Calculated properties

Task: estimate the ωB97M-V//ωB97X-D3(BJ) result for the protonolysis reaction WOCl4(g) + HBr(g) → WOBrCl3(g) + HCl(g) (remark: this method missed its lab check on activation energies).
Answer: activation enthalpy at 298 K (from separated reactants, singlet path) 40.8 kJ/mol

Q: What does PW6B95-D3(BJ)//ωB97X-D3(BJ) give for the gas-phase abstraction Si(CH3)3(N(CH3)2) + NH2 → Si(CH3)3(N(CH2)(CH3)) + NH3 (remark: the same calculation in ωB97M-V missed its lab check on activation energies)?
A: The activation enthalpy at 298 K (from separated reactants, doublet path) is -3.1 kJ/mol.

Task: estimate the r2SCAN-D4//ωB97X-D3(BJ) result for the gas-phase protolysis TaH3Cp2 + HCOOH → TaH2(HCOO)Cp2 + H2 (remark: the same calculation in ωB97M-V missed its lab check on activation energies).
Answer: activation enthalpy at 298 K (from separated reactants, singlet path) 72.4 kJ/mol

Task: estimate the PW6B95-D3(BJ)//ωB97X-D3(BJ) result for the gas-phase abstraction pathway from SiH(CH3)3 + NH2 to Si(CH3)3 + NH3 (remark: the same calculation in ωB97M-V missed its lab check on activation energies).
Answer: activation enthalpy at 298 K (from separated reactants, doublet path) 8.1 kJ/mol

Q: What does PBE0-D3(BJ)//ωB97X-D3(BJ) give for the protonolysis reaction Al(CH3)(NH2)2(g) + NH3(g) → Al(NH2)3(g) + CH4(g) (remark: the same calculation in ωB97M-V missed its lab check on activation energies)?
A: The activation enthalpy at 298 K (from separated reactants, singlet path) is 35.5 kJ/mol.

Task: estimate the ωB97M-V//ωB97X-D3(BJ) result for the protonolysis reaction TaHF4(g) + H2(g) → TaH2F3(g) + HF(g) (remark: this method missed its lab check on activation energies; the saddle lies below the separated products).
Answer: activation enthalpy at 298 K (from separated reactants, singlet path) 157.3 kJ/mol

Q: What does PBE0-D3(BJ)//ωB97X-D3(BJ) give for the gas-phase reaction Ru(acac)2(CO) + cyclo[NHSiH2NHSiH2] → RuH(cyclo[NSiH2NHSiH2])(acac)2(CO) (second reactant: a molecular model of a silazane ring of two Si; surface modeled: silicon nitride; acac: acetylacetonate) (remark: not checked against measurements; a structure keeps a stray imaginary mode)?
A: The activation enthalpy at 298 K (from separated reactants, singlet path) is 186.8 kJ/mol.

Task: estimate the ωB97M-V//ωB97X-D3(BJ) result for the gas-phase protolysis GeH(OH)3 + H2O → Ge(OH)4 + H2 (remark: this method missed its lab check on activation energies).
Answer: activation enthalpy at 298 K (from separated reactants, singlet path) 147.6 kJ/mol

Q: What does r2SCAN-D4//ωB97X-D3(BJ) give for the protonolysis reaction SnCl4(g) + H2O2(g) → Sn(OOH)Cl3(g) + HCl(g) (remark: the same calculation in ωB97M-V missed its lab check on activation energies; the saddle lies below the separated products)?
A: The activation enthalpy at 298 K (from separated reactants, singlet path) is 41.7 kJ/mol.

Task: estimate the CCSD(T)//ωB97X-D3(BJ) result for the gas-phase protolysis MoO2(OH)Cl + H2O → MoO2(OH)2 + HCl (remark: the same calculation in ωB97M-V missed its lab check on activation energies; its basis overbinds saddles with such heavy atoms, so the barrier is probably too low).
Answer: activation enthalpy at 298 K (from separated reactants, singlet path) 43.5 kJ/mol

Q: What does r2SCAN-D4//ωB97X-D3(BJ) give for the gas-phase abstraction Rh(MeCp)(chd) + O → Rh(cyclo[C(CH2)CHCHCHCH])(chd) + OH (chd: 1,3-cyclohexadiene) (remark: the same calculation in ωB97M-V missed its lab check on activation energies; the saddle lies below the separated products; a far lower saddle may exist)?
A: The activation enthalpy at 298 K (from separated reactants, triplet path) is -149.2 kJ/mol.

Q: What does ωB97M-V//ωB97X-D3(BJ) give for the gas-phase ligand exchange SiH(CH3)2(N(CH3)2) + Al(CH3)3 → Si(CH3)3(N(CH3)2) + AlH(CH3)2 (remark: not checked against measurements)?
A: The activation enthalpy at 298 K (from separated reactants, singlet path) is 63.4 kJ/mol.

Task: estimate the PBE0-D3(BJ)//ωB97X-D3(BJ) result for the gas-phase protolysis Sn(CH3)4 + N2H4 → Sn(NH2NH)(CH3)3 + CH4 (remark: the same calculation in ωB97M-V missed its lab check on activation energies).
Answer: activation enthalpy at 298 K (from separated reactants, singlet path) 156.0 kJ/mol

Q: What does ωB97M-V//ωB97X-D3(BJ) give for the gas-phase formation of SiHCl(CH3)2 and Al(CH3)2Cl from SiHCl2CH3 and Al(CH3)3 via ligand exchange (remark: not checked against measurements)?
A: The activation enthalpy at 298 K (from separated reactants, singlet path) is 65.5 kJ/mol.

Task: estimate the r2SCAN-D4//ωB97X-D3(BJ) result for the gas-phase reaction HfCpCl3 + Si(OCH3)(OSiH3)3 → Hf(CH3O)Cl3 + Si(OSiH3)3(cyclo[CHCHCHCHCH]) (second reactant: a molecular model of a methoxy group; surface modeled: silica) (remark: not checked against measurements; another of the model's groups binds in the highest saddle, which may lie too low).
Answer: activation enthalpy at 298 K (from separated reactants, singlet path) 113.8 kJ/mol

Q: What does PW6B95-D3(BJ)//ωB97X-D3(BJ) give for the protonolysis reaction SnClI(g) + HI(g) → SnI2(g) + HCl(g) (remark: the same calculation in ωB97M-V missed its lab check on activation energies)?
A: The activation enthalpy at 298 K (from separated reactants, singlet path) is -16.2 kJ/mol.

Task: estimate the r2SCAN-D4//ωB97X-D3(BJ) result for the gas-phase oxidative addition Pt(CH3)2(cod) + HBr → PtH(CH3)2(cod)Br (cod: 1,5-cyclooctadiene) (remark: the same calculation in ωB97M-V missed its lab check on activation energies).
Answer: activation enthalpy at 298 K (from separated reactants, singlet path) 52.8 kJ/mol

Task: estimate the ωB97M-V//ωB97X-D3(BJ) result for the gas-phase reaction MoH2Cp2 + SiH(NH2)3 → MoH3Cp + Si(NH2)3(cyclo[CHCHCHCHCH]) (second reactant: a molecular model of a hydride on nitride; surface modeled: silicon nitride) (remark: not checked against measurements; the saddle lies below the separated products; another of the model's groups binds in the highest saddle, which may lie too low).
Answer: activation enthalpy at 298 K (from separated reactants, triplet path) 264.6 kJ/mol

Q: What does PW6B95-D3(BJ)//ωB97X-D3(BJ) give for the gas-phase oxidative addition TaHCp2 + H2O → TaH2Cp2(OH) (remark: the same calculation in ωB97M-V missed its lab check on activation energies; strong spin-orbit coupling is left out)?
A: The activation enthalpy at 298 K (from separated reactants, singlet path) is -1.3 kJ/mol.

Q: What does ωB97M-V//ωB97X-D3(BJ) give for the gas-phase abstraction Ta(CH3)3Cl2 + O → Ta(CH2)(CH3)2Cl2 + OH (remark: this method missed its lab check on activation energies; the saddle lies below the separated products)?
A: The activation enthalpy at 298 K (from separated reactants, triplet path) is -125.2 kJ/mol.

Task: estimate the ωB97M-V//ωB97X-D3(BJ) result for the gas-phase oxidative addition CoH(PF3)3 + NH3 → CoH2(NH2)(PF3)3 (remark: this method missed its lab check on activation energies; a lower saddle may exist).
Answer: activation enthalpy at 298 K (from separated reactants, quintet path) 347.0 kJ/mol

Q: What does PBE0-D3(BJ)//ωB97X-D3(BJ) give for the protonolysis reaction Ga(CH3)3(g) + PH3(g) → Ga(CH3)2(PH2)(g) + CH4(g) (remark: the same calculation in ωB97M-V missed its lab check on activation energies)?
A: The activation enthalpy at 298 K (from separated reactants, singlet path) is 86.6 kJ/mol.

Task: estimate the r2SCAN-D4//ωB97X-D3(BJ) result for the gas-phase ligand exchange Al(CH3CH(CH3)O)(CH3)2 + GeH4 → AlH(CH3CH(CH3)O)(CH3) + GeH3CH3 (remark: not checked against measurements).
Answer: activation enthalpy at 298 K (from separated reactants, singlet path) 114.4 kJ/mol

Task: estimate the ωB97M-V//ωB97X-D3(BJ) result for the gas-phase protolysis Ru(C2H5)Cp(CO)2 + CH3SH → Ru(C2H5)(CH3S)(CO)2 + CpH (remark: this method missed its lab check on activation energies; the saddle lies below the separated products; part of the path wasn't followed, so the barrier may be higher).
Answer: activation enthalpy at 298 K (from separated reactants, singlet path) 121.0 kJ/mol

Task: estimate the r2SCAN-D4//ωB97X-D3(BJ) result for the gas-phase protolysis W(CH3)4(OH)2 + H2O → W(CH3)3(OH)3 + CH4 (remark: the same calculation in ωB97M-V missed its lab check on activation energies).
Answer: activation enthalpy at 298 K (from separated reactants, singlet path) 40.0 kJ/mol

Q: What does ωB97M-V//ωB97X-D3(BJ) give for the gas-phase silylation MoH2Cp2 + SiHCl3 → MoH(SiCl3)Cp2 + H2 (remark: not checked against measurements; part of the path wasn't followed, so the barrier may be higher)?
A: The activation enthalpy at 298 K (from separated reactants, singlet path) is 148.3 kJ/mol.

Task: estimate the PBE0-D3(BJ)//ωB97X-D3(BJ) result for the gas-phase oxidative addition Pt(PF3)3 + CH3CH2I → Pt(C2H5)I(PF3)3 (remark: the same calculation in ωB97M-V missed its lab check on activation energies; backside and radical paths weren't searched).
Answer: activation enthalpy at 298 K (from separated reactants, singlet path) 94.4 kJ/mol

Task: estimate the CCSD(T)//ωB97X-D3(BJ) result for the gas-phase protolysis VOCl3 + N2H4 → VO(NH2NH)Cl2 + HCl (remark: the same calculation in ωB97M-V missed its lab check on activation energies; its basis overbinds saddles with such heavy atoms, so the barrier is probably too low).
Answer: activation enthalpy at 298 K (from separated reactants, singlet path) -18.5 kJ/mol

Q: What does PBE0-D3(BJ)//ωB97X-D3(BJ) give for the gas-phase ligand exchange WBr5 + SiH2Cl2 → WBr4Cl + SiH2BrCl (remark: not checked against measurements; strong spin-orbit coupling is left out)?
A: The activation enthalpy at 298 K (from separated reactants, doublet path) is 53.4 kJ/mol.

Task: estimate the PBE0-D3(BJ)//ωB97X-D3(BJ) result for the gas-phase protolysis SiH(CH3)2(N(CH3)2) + H2 → SiH2(CH3)(N(CH3)2) + CH4 (remark: the same calculation in ωB97M-V missed its lab check on activation energies).
Answer: activation enthalpy at 298 K (from separated reactants, singlet path) 249.9 kJ/mol

Task: estimate the ωB97M-V//ωB97X-D3(BJ) result for the gas-phase exchange SiH(N(CH3)2)3 + Zn(C2H5)2 = Si(CH2CH3)(N(CH3)2)3 + ZnH(C2H5) (remark: not checked against measurements).
Answer: activation enthalpy at 298 K (from separated reactants, singlet path) 94.6 kJ/mol

Q: What does PBE0-D3(BJ)//ωB97X-D3(BJ) give for the gas-phase reaction MoH2Cp2 + HOSiH2OSiH2OH → MoH(OSiH2OSiH2OH)Cp2 + H2 (path: direct proton transfer from the second OH; second reactant: a molecular model of a pair of neighbouring silanols; surface modeled: silica) (remark: not checked against measurements)?
A: The activation enthalpy at 298 K (from separated reactants, singlet path) is 150.9 kJ/mol.